Simulation summary

PET-OMat-S (machine-learned potential) predicts that CsCl-type LiAg in Pm-3m has a formation energy of -0.2 eV/atom. rVV10 gives an atomically thin sheet of MgSn<sub>2</sub>GeO<sub>4</sub> in Pm (1 layer thick) a mean NN distance of 2.054 Å, a geometric thickness (center to center of the outermost atoms) of 2.392 Å, an a-axis lattice constant of 4.039 Å and a lattice constant b of 7.238 Å. SevenNet-0 (machine-learned potential) predicts that a hafnium-on-titanium substitution (Hf<sub>Ti</sub>) in B27-TiB (substitution level 1/16) has a substitutional energy of 0.5 eV. PBE predicts that the (010) surface of ordered NiSi<sub>0.5</sub>Ge<sub>0.5</sub> in Pmc2<sub>1</sub> (d<sub>slab</sub> = 5.7 Å) has a N(E) within ~0.2 eV of E<sub>F</sub> of 0.656 states/eV per atom. PBE+D3(BJ) gives the (110) surface of SrCaSbI in P4/mmm (d<sub>slab</sub> = 9.9 Å) (remark: doubtful: it includes the strain energy of another functional's geometry) a specific surface energy of 0.4 J/m². MACE-MPA-0+D3(BJ) (machine-learned potential) gives Hf<sub>2</sub>TiS<sub>6</sub> in C2/m a volume per atom of 21 Å³/atom. PBE predicts that the (11-20) surface of YAlO3 in R-3c (10.5 Å film) has an electron affinity of 2.6 eV. r2SCAN+D3(BJ) predicts that an atomically thin sheet of MgCd<sub>2</sub>Cl<sub>6</sub> in P-31m (1 layer thick) has an electron affinity of 3.5 eV. TPSS gives Ca<sub>2</sub>CrMoO<sub>8</sub> in I-4m2 (remark: doubtful) a CBM effective mass of 2.09 m_e. r2SCAN gives the (010) surface of PtNiSi2 in Pmc21 (5.7 Å film) a specific surface energy of 2.1 J/m². HSE06@PBE gives ordered W<sub>0.5</sub>Mo<sub>0.5</sub>O<sub>3</sub> in Pm a calculated minimum direct band gap of 3.901 eV. PBE+D3(BJ) gives an atomically thin sheet of WSSe in Pm (N = 3 layers) a mean NN distance of 2.451 Å, a geometric thickness (center to center of the outermost atoms) of 15.78 Å and an avg. interlayer spacing of 6.259 Å.